clean Rh(111), band of the rock of CH3 bonded to Al (mixed with the Al-C stretch of CH3 bonded to Al; 2 modes per cell) at the reacting site before the step Cl* + AlMe2* → AlMe2Cl (earlier: AlMe2Cl monomer dissociates at its bond to Cl), cell area 1.0 nm² / GGA-PBEsol (remark: such values missed their lab check in r2SCAN+rVV10) / intensity-weighted average harmonic wavenumber 637 cm-1
cadmium telluride, Ba atom occupying a Cd lattice site / r2SCAN+rVV10 / Bader charge of the Ba atom in charge state 0 1.36 e
amorphous phase of Zn₂SiO₄, reaction Zn-O + HCl → Zn-Cl + H-O of one molecule with one Zn-O bond, at one 3.36 Å bond picked for a low transition state, with the attacked Zn bonded to 3 O, and the leaving O to 1 Si and 2 Zn at angles of 64°, 113° and 139° to the bond, in the product / r2SCAN+rVV10 (remark: a learned potential made the glass; other bonds change too; the molecule falls apart with no barrier; the attacked bond doesn't fully break) / distance between the attacked Zn and the leaving O 3.15 Å / interatomic distance from the attacked Zn center to the Cl of the reacting molecule 2.31 Å / Cl–H distance (Cl from the molecule, H the transferred atom) 2.65 Å / distance of the transferred hydrogen atom from the leaving oxygen atom 1.04 Å
*MoOCl₃ → *MoCl₃ + *O on Mo(110) predosed with silicon to 10.7 atoms nm⁻², surface cell area 1.12 nm² / harmonic transition-state theory on RPBE//rev-vdW-DF2 (remark: the surface itself rearranges; only an estimate, as no saddle converged; may be too fast, as any rise to the separated fragments isn't counted) / 200 °C forward rate constant, log10(k/s⁻¹) 13.0 / 300 °C forward rate constant, log10(k/s⁻¹) 13.1 / 400 °C forward rate constant, log10(k/s⁻¹) 13.1 / log10 of the reactive uptake coefficient per gas-surface collision at T = 300 °C -1.1
single N adatom on uncoated InAs(110) / r2SCAN+rVV10 (remark: not checked against measurements; one such structure, met by chance) / adsorption energy relative to the gas-phase atom after incorporation into or restructuring of the surface -2.784 eV
silicon, S–Ni defect pair (S_Si–Niᵢ), charge +1, spin 1/2, about C1 symmetry, nucleus: Si with 1 Ni at 2.28 Å and 3 Si at 2.31 to 2.34 Å, 2.28 Å from the atom with the most spin / HSE (remark: the isotropic part lacks core polarization) / Fermi-contact hyperfine coupling a for silicon-29 -37.5 MHz / anisotropic HF interaction constant b for ²⁹Si (defined by A∥ = a + 2b) -21.7 MHz
hydroxyl-terminated monoclinic-phase ZrO₂(001) carrying 7.5 bridging OH groups per nm², after 5.6 OH groups per nm² were each replaced by one Br, reaction OH(surface) + 1/2 Br2(g) → Br(surface) + 1/2 O2(g) + 1/2 H2(g), 1.07 nm² surface cell / RPBE//r2SCAN+rVV10 (remark: not checked against measurements) / average ΔE of reaction over the coverage range from zero to the present coverage 1.96 eV
W-doped Σ7 (321)[1̄11] symmetric tilt grain boundary of fcc Cu, 1.05 solute atoms/nm² / GGA-PBEsol (remark: the same calculation in r2SCAN missed its lab check) / minimum segregation energy over all sites, relative to the most stable bulk Cu site (negative if bound) -0.54 eV
a-InGaO (In:Ga = 1:5), O atom (bonded to 1 In and 2 Ga; 2.98 Å from the defect) at interstitial H (charge -1; as H on metal; nearest metals Ga at 1.5 Å, Ga at 2.6 Å, Ga at 2.7 Å, In at 2.8 Å and Ga at 3.1 Å) / LAK on r2SCAN geometries (remark: such values missed their lab check; a learned potential made the glass; usually not the lowest form at this charge; includes a lasting rearrangement of the glass; the sign means little, as η is near 1) / nuclear quadrupole coupling constant C_Q of ¹⁷O -2.66 MHz
HNMe2 adsorbed on α-cristobalite SiO2(101) with 4.9 Si-H per nm², coverage 0.61 per nm², intact / HSE06-D3//r2SCAN+rVV10 (remark: not checked against measurements) / adsorption energy, defined as E(adsorbate/surface) − E(surface) − E(free adsorbate) -0.41 eV
gaseous Ir(EtCp)(C2H4), name: (ethylcyclopentadienyl)(ethylene)iridium / G0W0@ωB97X-D3(BJ)//ωB97X-D3(BJ) (remark: not checked against measurements) / BE of occupied level 13 (levels counted from the highest, degeneracies grouped) 14.6 eV / BE of occupied level 14 (levels counted from the highest, degeneracies grouped) 15.0 eV / BE of occupied level 15 (levels counted from the highest, degeneracies grouped) 15.6 eV / BE of occupied level 16 (levels counted from the highest, degeneracies grouped) 17.1 eV / BE of occupied level 17 (levels counted from the highest, degeneracies grouped) 18.0 eV / BE of occupied level 18 (levels counted from the highest, degeneracies grouped) 18.3 eV
4H-SiC (P63mc) with In on 1.56% of the Si sites (7.6×10²⁰ cm⁻³), periodic array of neutral dopants, site beside 4 C (hexagonal), at the undoped r2SCAN lattice, site symmetry 3m, no spin-orbit coupling / TASK on r2SCAN geometries (remark: not checked against measurements; another form is close in energy, and other methods may prefer it; its carriers are neither clearly free nor bound; the valence band edge is ill-defined) / calculated average energy above Ev of the dopant-induced gap band in the minority-spin channel 0.06 eV / calculated bottom of the dopant-induced minority-spin band in the bandgap, referenced to the top of the valence band -0.03 eV / calculated in-gap impurity band (IB) upper edge for minority spin (VBM = 0) 0.18 eV / electron filling of the in-gap impurity band (minority spin) 49 % / In site-projected character of the minority-spin impurity band (IB) within the bandgap 10 % / weight of the minority-spin in-gap impurity band on the neighbors of In 25 %
a-InGaO (In:Ga = 2:1), In atom (bonded to 5 O; 3.38 Å from the defect) at interstitial H (charge +1; as a hydroxyl; nearest metals Ga at 2.5 Å, In at 2.7 Å, In at 2.8 Å, Ga at 3.1 Å and In at 3.1 Å) / r²SCAN (remark: such values missed their lab check, which had only other elements; a learned potential made the glass; includes a lasting rearrangement of the glass) / QCC C_Q for In-115 79 MHz / asymmetry parameter of the nuclear quadrupole interaction 0.85
formation of AsH₃ and AlF(OH)₂(H₂O) from HF and Al(OH)₂(AsH₂)(H₂O) in aqueous solution, 1 mol dm⁻³ in pure water, undissociated forms, no explicit solvent / r2SCAN-D4/SMD//B3LYP-D4 (remark: checked against only a few measurements; the continuum hydrates HF too weakly) / ΔrG(25 °C) -143.4 kJ mol⁻¹
an antiparallel bilayer of CdCl2 on SnSe2 in AbC BaC stacking, sites lettered from the bottom, anions in capitals, strained to a common lattice / rev-vdW-DF2 (remark: not checked against measurements; sensitive to the choice of valence shells) / relative energy ΔE (reference: AbC AcB stacking) 0.39 meV per unit cell / vertical distance between the nearest atomic planes of adjacent layers 3.068 Å
Pd4 adsorbed on single-layer 1T-HfS₂, lowest-lying isomer found, unreacted with the support / GGA-PBEsol (remark: the same calculation in r2SCAN+rVV10 missed its lab check; rests on an intact structure that is metastable against reacting with the surface) / dissociation energy into adsorbed 2-atom and 2-atom clusters 0.12 eV